r2SCAN predicts that B3LaMg4O10 (space group No. 8) has a net spin moment of 0.00 μ_B/atom.